| Crystal | Case | Functional | Remark | Result |
|---|---|---|---|---|
| amorphous HfO2 with 6.7 OH per nm² | inhibitor layer of p-toluidine (bound by toluidine + OH* → C7H8N* + H2O), 1.19 nm² cell, 0.8 molecules per nm² | r2SCAN+rVV10 | one patch of a glass that a learned potential made | mean length of the N-Hf bonds to the surface 2.11 Å; mean Bader charge of a molecule's largest adsorbed fragment -0.65 e; change in the cell's dipole moment from the uninhibited surface (positive if its positive end points outward) 0.00 e Å |
| clean (111) facet of Cu | HfCl4 adsorbed on a full inhibitor layer of 1,3-diisopropylimidazol-2-ylidene (bound by IiPr → IiPr*; 1.3 per nm²), less one molecule per cell,, supercell area 1.48 nm², p_gas = 10 Pa | transition-state theory on optB88-vdW//r2SCAN+rVV10 | not checked against measurements; with estimated vibrations | log10 of the equilibrium fractional coverage by the intact molecule, ignoring reactions (250 °C) -1.3 |
| bare Ru(0001) | TiBr4 adsorbed on a full inhibitor layer of aniline (bound by aniline → C6H6N* + ½ H2; 1.9 per nm²), 1.57 nm² cell, gas at 10 Pa | transition-state theory on rev-vdW-DF2//r2SCAN+rVV10 | not checked against measurements; with estimated vibrations | log10 of the equilibrium fractional coverage by the intact molecule, ignoring reactions (400 °C) -4.5 |
| a-Si3N4 with 4.3 NH2/nm² and 4.3 NH/nm² | reaction N-H* + Ru(EtCp)2 → N-Ru(EtCp)* + EtCpH (Ru(EtCp)2 = bis(ethylcyclopentadienyl)ruthenium) at a full inhibitor layer of octylphosphonic acid (bound by OctPO3H2 + NH2* → PC8H18O3* + NH3; 4.3 per nm²), supercell area 1.16 nm², p_gas = 10 Pa | transition-state theory on ωB97M-V//r2SCAN+rVV10 | not checked against measurements; from a constrained structure, not a true saddle; its edge-sharing tetrahedra may be unusually reactive; one patch of a glass that a learned potential made; other bonds change too; the slab has a lower form; with estimated vibrations | log10 of the rate constant of the reaction from the adsorbed state in s⁻¹ (250 °C) -63.4 |
| molybdenum (110) surface with an ordered (2×1) oxygen adlayer in three-fold hollows at half-monolayer coverage | reaction MoCl5 → MoCl4* + Cl* at a full inhibitor layer of butanethiol (bound by BuSH → C4H9S* + ½ H2; 5.0 per nm²), less one molecule per cell,, supercell area 1.82 nm², p_gas = 10 Pa | transition-state theory on r2SCAN+rVV10 | not checked against measurements; a product has no bond to the surface, and might desorb; an unconfirmed saddle; each molecule is taken to wait as the bound ion; the reference layer relaxed to a lower form; with estimated vibrations | log10 of the reverse rate constant in s⁻¹ (400 °C) 11.1 |
| bare W(110) | reaction HfCp2Cl2 → C10H9Cl2Hf* + H* (by C-H scission; HfCp2Cl2 = dichlorobis(cyclopentadienyl)hafnium) at a full inhibitor layer of butanethiol (bound by BuSH → C4H9S* + ½ H2; 6.1 per nm²), less one molecule per cell,, 1.48 nm² cell, gas at 10 Pa | transition-state theory on rev-vdW-DF2//r2SCAN+rVV10 | not checked against measurements; assumes that the H is carried off; the inhibitors move aside, over an unknown barrier; the reference layer relaxed to a lower form; with estimated vibrations | log10 of the net rate per site in s⁻¹, ignoring competing reactions (150 °C) -27.4; log10 of the net rate per site in s⁻¹, ignoring competing reactions (250 °C) -22.5; log10 of the net rate per site in s⁻¹, ignoring competing reactions (350 °C) -19.2 |
| silicon (100)-(2×1) surface in which every dimer carries one OH group and one hydrogen atom (OH always on the same side of the row) | reaction O-[C3H9Si]* + HfCl4 → O-HfCl3* + [C3H9Si]Cl at a full inhibitor layer of (dimethylamino)trimethylsilane (bound by SiMe3(NMe2) + H* → SiC3H9* + C2H7N; 3.4 per nm²), less one molecule per cell,, 1.18 nm² supercell | ωB97M-V//r2SCAN+rVV10 | not checked against measurements | transition-state energy (relative to the separated reactants) 0.95 eV; activation barrier (from the adsorbed state) 2.16 eV; reaction energy (from the separated reactants to the adsorbed products) -1.12 eV; reaction energy (from the separated reactants to the separated products) -0.59 eV |
| hydroxylated wurtzite ZnO(0001) (5.6 bridging OH/nm²) | reaction HfCl4 → HfCl3* + Cl* at a full inhibitor layer of (dimethylamino)trimethylsilane (bound by SiMe3(NMe2) + H* → SiC3H9* + C2H7N; 2.8 per nm²), less one molecule per cell,, 1.44 nm² supercell | optB88-vdW//r2SCAN+rVV10 | not checked against measurements; the polar slab has an unscreened field | transition-state energy (relative to the separated reactants) -2.96 eV; activation barrier (from the adsorbed state) 0.48 eV; reaction energy (from the separated reactants to the adsorbed products) -3.08 eV |
| native oxide of molybdenum, modeled as amorphous MoO3 with 4.1 OH per nm² | reaction C6H11O* + H2O → C6H12O + OH* at a full inhibitor layer of 3-hexyne (bound by hexyne + H* → C6H11*; 2.7 per nm²), 1.46 nm² supercell | r2SCAN+rVV10 | one patch of a glass that a learned potential made; the reference surface relaxed to a lower form | H-O distance at the transition state (a bond that the reaction forms) 1.15 Å; O-Mo distance at the transition state (a bond that the reaction forms) 2.09 Å; O-H distance at the transition state (a bond that the reaction breaks) 1.24 Å; O-Mo distance at the transition state (a bond that the reaction breaks) 2.14 Å; lower bound on the transition state's imaginary frequency 855 cm-1; zero-point correction to the transition-state energy (relative to the separated reactants) 0.00 eV |
| TiN (100), bare | reaction Ru(EtCp)2 → C14H17Ru* + H* (by C-H scission, on the surface's metal atoms; Ru(EtCp)2 = bis(ethylcyclopentadienyl)ruthenium) at a full inhibitor layer of octylphosphonic acid (bound by OctPO3H2 → PC8H18O3* + ½ H2; 5.0 per nm²), less one molecule per cell,, supercell area 1.78 nm², p_gas = 10 Pa | transition-state theory on optB88-vdW//r2SCAN+rVV10 | not checked against measurements; a lower path may exist; from a constrained structure, not a true saddle; with estimated vibrations | log10 of the reaction probability per collision (250 °C) -31.0 |
| α-cristobalite SiO2(101) surface with 4.9 Si-H groups per nm² | reaction Si-H* + RuCp2 → Si-Ru(C5H5)* + CpH (RuCp2 = bis(cyclopentadienyl)ruthenium), 1.63 nm² supercell | r2SCAN+rVV10 | not checked against measurements | reaction energy (from the separated reactants to the adsorbed products) 1.75 eV; reaction energy (from the separated reactants to the separated products) 2.45 eV; desorption energy of the gaseous product 0.70 eV |
| hydroxylated monoclinic ZrO2(-111) with 4.5 bridging OH nm⁻² | reaction [C4H8O]H* + MoCl5 → [C4H8O]MoCl4* + HCl at a full inhibitor layer of butanal (bound by butanal + H* → C4H9O*; 3.0 per nm²), less one molecule per cell,, supercell area 1.33 nm², p_gas = 10 Pa | transition-state theory on optB88-vdW//r2SCAN+rVV10 | not checked against measurements; other bonds change too; with estimated vibrations | log10 of the rate constant of the reaction from the adsorbed state in s⁻¹ (400 °C) 10.3 |
| bare Rh(111) | reaction Ru(tmm)(CO)3 → C7H5O3Ru* + H* (by C-H scission; Ru(tmm)(CO)3 = tricarbonyl(trimethylenemethane)ruthenium) at a full inhibitor layer of aniline (bound by aniline → C6H6N* + ½ H2; 3.0 per nm²), 0.99 nm² cell | r2SCAN+rVV10 | not checked against measurements; r2SCAN+rVV10's magnetism here may be an artefact | transition-state energy (relative to the separated reactants) 1.16 eV; activation barrier (from the adsorbed state) 1.96 eV; shift of the transition-state energy by the inhibitor (inhibited less uninhibited surface, each at its best site) 4.68 eV; reaction energy (from the separated reactants to the adsorbed products) 0.72 eV |
| Si0.5Ge0.5(100), with OH on each dimer's Si and H on its Ge, on alternate sides of the row | reaction Ge-H* + RuO4 → Ge-(RuO4·H)*, 1.22 nm² cell, gas at 10 Pa | transition-state theory on rev-vdW-DF2//r2SCAN+rVV10 | this method missed its lab check on sticking probabilities; a lower, reacted state exists; its electronic state is in doubt; one random arrangement of the alloy | log10 of the reverse rate constant in s⁻¹ (250 °C) -5.9; log10 of the reaction probability per collision (250 °C) 0.0 |
| clean (111) facet of Pt | reaction HfCp(NMe2)3 → Hf(C5H5)(NMe2)2* + NMe2* (HfCp(NMe2)3 = (cyclopentadienyl)tris(dimethylamido)hafnium), 1.07 nm² supercell | r2SCAN+rVV10 | this method missed its lab check on barriers; crowded by its periodic images; its electronic state is in doubt; other bonds change too; the saddle covers only part of the step; the saddle may be that of another motion | activation barrier (from the adsorbed state) 0.49 eV; transition-state energy (relative to the separated reactants) -2.85 eV |
| a-Si2N2O with mixed termination (1.7 NH2 + 3.4 OH + 3.4 NH per nm²) | reaction Ru(PhEt)(Et-chd) → Ru(PhEt)* + Et-chd (Ru(PhEt)(Et-chd) = (1-ethyl-1,4-cyclohexadiene)(ethylbenzene)ruthenium), supercell area 1.18 nm², p_gas = 10 Pa | transition-state theory on HSE06-D3(BJ)//r2SCAN+rVV10 | r2SCAN+rVV10 missed its lab check on sticking probabilities; a lower path may exist; an upper limit; from a constrained structure, not a true saddle; its edge-sharing tetrahedra may be unusually reactive; one patch of a glass that a learned potential made; the slab has a lower form; with estimated vibrations | log10 of the rate constant of the reaction from the adsorbed state in s⁻¹ (250 °C) -11.8 |
| clean (0001) facet of Co | reaction CoCp(CO)2 → Co(C5H5)(CO)* + CO* (CoCp(CO)2 = dicarbonyl(cyclopentadienyl)cobalt) at a full inhibitor layer of aniline (bound by aniline → C6H6N* + ½ H2; 2.0 per nm²), supercell area 1.47 nm², p_gas = 10 Pa | transition-state theory on optB88-vdW//r2SCAN+rVV10 | not checked against measurements; from a constrained structure, not a true saddle; the inhibitors move aside, over an unknown barrier; the top may be a constrained point on the way into the layer; with estimated vibrations | log10 of the net rate per site in s⁻¹, ignoring competing reactions (150 °C) 2.3; log10 of the net rate per site in s⁻¹, ignoring competing reactions (250 °C) 1.6; log10 of the net rate per site in s⁻¹, ignoring competing reactions (350 °C) 1.2 |
| Ru(0001) surface covered by disordered RuO2 with 3.8 OH/nm² (Ru native-oxide model) | reaction O-H* + Ru(tmm)(CO)3 → O-Ru(CO)3(tmm·H)* (Ru(tmm)(CO)3 = tricarbonyl(trimethylenemethane)ruthenium) at a full inhibitor layer of acetylacetone (enol) (bound by Hacac + OH* → C5H7O2* + H2O; 2.5 per nm²), supercell area 1.57 nm², p_gas = 10 Pa | transition-state theory on r2SCAN+rVV10 | not checked against measurements; one patch of a glass that a learned potential made; with estimated vibrations | log10 of the prefactor of the reaction from the adsorbed state in s⁻¹ (250 °C) 12.4; log10 of the rate constant of the reaction from the adsorbed state in s⁻¹ (250 °C) -5.3 |
| bare Si-Co-Si-terminated CoSi2(111) surface | reaction HfCl4 → HfCl3* + Cl* at a full inhibitor layer of butanethiol (bound by BuSH → C4H9S* + H*; 3.6 per nm²), 1.10 nm² supercell | r2SCAN+rVV10 | not checked against measurements | reaction energy (from the separated reactants to the adsorbed products) 0.14 eV |
| amorphous WO3 with 4.1 × 10¹⁴ OH/cm² (model of W native oxide) | reaction MoCl5 → MoCl4* + Cl* at a full inhibitor layer of 3-hexyne (bound by hexyne + H* → C6H11*; 2.7 per nm²), less one molecule per cell,, 1.46 nm² supercell | r2SCAN+rVV10 | not checked against measurements; one patch of a glass that a learned potential made | transition-state energy (relative to the separated reactants) -0.08 eV; activation barrier (from the adsorbed state) 0.85 eV; shift of the transition-state energy by the inhibitor (inhibited less uninhibited surface, each at its best site) 0.66 eV; reaction energy (from the separated reactants to the adsorbed products) -1.09 eV |
| Si(100)-(2×1) with H-Si-Si-H dimers versus OH-terminated amorphous SiO2 (4.1 groups/nm²) | initial uptake of bis(acetylacetonato)dicarbonylruthenium with no inhibitor, precursor partial pressure 10 Pa | transition-state theory on optB88-vdW//r2SCAN+rVV10 (no better than guessing on published processes) | r2SCAN+rVV10 missed its lab check on sticking probabilities; first steps on ideal surfaces, not a film's selectivity; one patch of a glass that a learned potential made; the slab has a lower form; this approach missed its lab check on selectivity; uptake on H-terminated Si may be too low; uptake on SiO2 is rough | log10 of the uptake rate on H-terminated Si over that on SiO2 (250 °C) -3.2; log10 of the uptake rate on H-terminated Si over that on SiO2 (350 °C) -3.0 |
| non-crystalline Al2O3 with 7.2 surface OH groups per square nanometer | HfCl4 adsorbed on a full inhibitor layer of bis(dimethylamino)dimethylsilane (bound by SiMe2(NMe2)2 + H* → SiC4H12N* + C2H7N; 1.8 per nm²), 1.11 nm² supercell | transition-state theory on ωB97M-V//r2SCAN+rVV10 | not checked against measurements; one patch of a glass that a learned potential made; the slab has a lower form; with estimated vibrations | log10 of the rate constant of molecular desorption in s⁻¹ (150 °C) -2.9; log10 of the rate constant of molecular desorption in s⁻¹ (250 °C) 0.9; log10 of the rate constant of molecular desorption in s⁻¹ (350 °C) 3.5 |
| (0001) surface of wurtzite CoO bearing 5.7 bridging OH groups per square nanometre, representing cobalt native oxide | reaction SiMe2(NMe2)2 → SiMe2(NMe2)* + NMe2* (SiMe2(NMe2)2 = bis(dimethylamino)dimethylsilane), supercell area 1.40 nm², p_gas = 10 Pa | transition-state theory on r2SCAN+rVV10 | this method missed its lab check on sticking probabilities; includes a rearrangement of the surface; the product can fall back, so it assumes a further step that takes 1 s | log10 of the net rate per site in s⁻¹, ignoring competing reactions (150 °C) -0.6; log10 of the net rate per site in s⁻¹, ignoring competing reactions (250 °C) -1.8; log10 of the net rate per site in s⁻¹, ignoring competing reactions (350 °C) -3.8; log10 of the net rate per site in s⁻¹, ignoring competing reactions (450 °C) -5.2 |
| pristine W(110) compared to a-HfO2 with a surface OH density of 6.7 per nm² | initial uptake of tris(methylcyclopentadienyl)yttrium with no inhibitor, precursor partial pressure 10 Pa | transition-state theory on r2SCAN+rVV10 (no better than guessing on published processes) | this method missed its lab check on sticking probabilities; first steps on ideal surfaces, not a film's selectivity; one patch of a glass that a learned potential made; this approach missed its lab check on selectivity; uptake on W(110) may be too high | log10 of the uptake rate on W(110) over that on HfO2 (150 °C) 0.0; log10 of the uptake rate on W(110) over that on HfO2 (250 °C) 0.0; log10 of the uptake rate on W(110) over that on HfO2 (350 °C) 0.0 |